Calculated properties

| Compound | Symmetry | Functional | Remark | Result |
|---|---|---|---|---|
| Y2Ni2O5 | P21/c | r2SCAN+U | - | volume 12.0 Å³ per atom |
| BeOsKH$_7$ | P$\bar{1}$ | r2SCAN | - | net moment 0.00 μB per atom |
| AgPt$_3$O | Pmmm | r2SCAN | the magnetic order is undecided | largest atomic moment 0.22 μB; magnetisation 0.05 T; size of the spin polarisation at Fermi level 7 % |
| Fe$_3$Si$_4$O$_{12}$ | P$\bar{1}$ | r2SCAN+U | - | largest atomic moment 3.91 μB; magnetisation 0.00 T; lead of parallel spins over the best other order -41 meV per magnetic atom |